First-principles data

Compound	Symmetry	Case	Functional	Remark	Result	experiment
fluorite-type barium fluoride	-	initial space group C2/m	N12-SX	doubtful: it includes the strain energy of another functional's geometry	energy difference ΔE with respect to the fluorite structure 0.01 meV per atom	-
monoclinic silica (SiO2)	P2_1/c, #14	biaxially strained by -0.8% in the (001) plane	GGA-PBEsol	-	εs 4.1	unstrained SiO2 (amorphous, quartz glass): static permittivity = 3.8
W2Cr3Si	Amm2	-	r²SCAN	without LO-TO splitting	ω_max(Γ) 364 cm-1	-
3R-CuLaO2	-	uniaxial strain ε = +1% along [11-20]	r²SCAN	-	elastic strain energy 0.666 meV per atom; uniaxial stress σ (positive in tension) 1.179 GPa	-